Computed values

crystal, symmetry, system, theory, result
Sc₂ZnSe₂Te₂, #5, on the lattice of ZnAl2Se2Te2, PBEsol, mean distance to the nearest neighbour 2.506 Å; mean distance from the Sc site to its 4 nearest neighbours 2.629 Å
zirconium niobium oxide ZrNb₃O₈, #47, on the lattice of ZrHf3O8, PBEsol, mean distance to the nearest neighbour 2.055 Å; mean distance from the Nb site to its 6 nearest neighbours 2.076 Å
SnPbNF, -, "two-dimensional structure, -2.4% biaxial strain in its plane", PBEsol, mean distance to the nearest neighbour 2.253 Å; height between the outermost atoms 2.580 Å; shortest distance from Pb to its first shell of neighbours 2.358 Å; longest distance from Pb to its first shell of neighbours 2.434 Å
hafnium tungsten nitride Hf₂W₃N₅, #166, on the lattice of Hf2Nb3N5, PBEsol, mean distance to the nearest neighbour 2.180 Å; mean distance from the W site to its 6 nearest neighbours 2.188 Å